COH adsorbed on IrAl(110) exposing both Al and Ir atoms by r2SCAN+rVV10//rev-vdW-DF2 (remark: the same calculation in rev-vdW-DF2 missed its lab check) -> formation energy (against CH4(g), H2O(g) and H2(g)) 1.51 eV
self-trapped holes (a peroxide at charge +2) in amorphous InGaZnO4 of low density (5.24 g/cm³), on atoms within a few Å of an O site at the top of the valence band, originally bonded to Ga at 1.81 Å, Zn at 1.93 Å, Zn at 1.95 Å, Fermi level at the conduction band minimum, against the perfect film by HSE (remark: a learned potential made the glass; not checked against measurements, and a related check on crystals missed; one site in one model) -> formation energy (charge +2) 4.02 eV
CH2CHC(O)CHCCHC adsorbed on Ru(0001) by optB88-vdW//rev-vdW-DF2 (remark: the same calculation in rev-vdW-DF2 missed its lab check) -> formation energy (against CH4(g), H2O(g) and H2(g)) 6.10 eV
SiI3 adsorbed on the (111) facet of CoSi2 with Si as the terminating layer by rev-vdW-DF2 (remark: this method missed its lab check; some starts fell apart, so it may be short-lived) -> formation energy (against HI(g), SiH4(g) and H2(g)) -3.52 eV
NH2 adsorbed on Ir(111) precovered with 1.9 acac per nm², 1.61 nm² cell, acac: acetylacetonate by rev-vdW-DF2 (remark: this method missed its lab check on clean surfaces) -> formation energy (against NH3(g) and H2(g)) -0.35 eV
O-vacancy defect near the interface of an amorphous Al2O3 film on amorphous SiO2, 4.4 Å deep in amorphous Al2O3 measured from interface 1, site bonded to 3 Al atoms, Fermi level at its own VBM, O2 molecules as reservoir by HSE (remark: one site in one model; not checked against measurements) -> formation energy (charge 0) 5.90 eV, formation energy (charge -1) 11.35 eV, formation energy (charge -2) 16.56 eV
cyclo[C(CCH3)CCHCHCH] adsorbed on Ni/Si-terminated NiSi(111) by RPBE//rev-vdW-DF2 (remark: the same calculation in rev-vdW-DF2 missed its lab check) -> formation energy (against CH4(g) and H2(g)) 8.96 eV
CNH adsorbed on the (110) facet of Al3Ta with Al as the terminating layer by r2SCAN+rVV10//rev-vdW-DF2 (remark: the same calculation in rev-vdW-DF2 missed its lab check) -> formation energy (against CH4(g), NH3(g) and H2(g)) 2.70 eV
SiH2N(C(CH3)(NCH3))(CH3) adsorbed on Si-terminated MnP-type RhSi(011) (axes b < a < c) by r2SCAN+rVV10//rev-vdW-DF2 (remark: the same calculation in rev-vdW-DF2 missed its lab check) -> formation energy (against CH4(g), NH3(g), SiH4(g) and H2(g)) 1.78 eV
amorphous indium gallium oxide (1:5 In:Ga) with one O replaced by N, O site, host d(O–Ga) = 1.89, 1.93, 2.06, 2.28 Å, E_F = E_CBM, μ = ½E(N2) and ½E(O2) by DD-PBE0 (remark: a learned potential made the glass; not checked against measurements, and a related check on crystals missed; one site in one model; includes a lasting rearrangement of the glass) -> formation energy (charge +1) 7.14 eV
interstitially incorporated O close to where an amorphous Al2O3 film meets bixbyite-phase In2O3(001), 1.9 Å into the amorphous Al2O3 from interface 2, bonded to 2 Al + 1 In at charge +2, bonded to 4 Al at charge -2, Fermi level at the VBM of bixbyite In2O3, against O2 molecules by HISS (remark: one site in one model; not checked against measurements) -> formation energy (charge -2) 7.28 eV
adsorbed Ti(C2H4)(CH3)Cl2 on the Al-terminated γ-TiAl(110) surface by RPBE//rev-vdW-DF2 (remark: the same calculation in rev-vdW-DF2 missed its lab check) -> formation energy (against Ti(s), CH4(g), HCl(g) and H2(g)) -0.21 eV
CH2CH2OH/Co(0001) adsorption system by r2SCAN+rVV10//rev-vdW-DF2 (remark: the same calculation in rev-vdW-DF2 missed its lab check) -> formation energy (against CH4(g), H2O(g) and H2(g)) 1.73 eV
CN adsorbed on RhAl(110) exposing both Al and Rh atoms by rev-vdW-DF2 (remark: this method missed its lab check) -> formation energy (against CH4(g), NH3(g) and H2(g)) 2.22 eV
MoCpCl adsorbed on Mo(110) by rev-vdW-DF2 (remark: this method missed its lab check) -> formation energy (against Mo(s), CH4(g), HCl(g) and H2(g)) 2.46 eV
interstitial F in amorphous In-Ga-Zn oxide (In:Ga:Zn = 10:1:1), at a site where it rests at charge -1 as a fluoride ion, with F bonded to In at 2.07 Å, In at 2.21 Å, Fermi level at the conduction band minimum, against ½F2 by r²SCAN (remark: a learned potential made the glass; not checked against measurements; one site in one model) -> formation energy (charge -1) -2.97 eV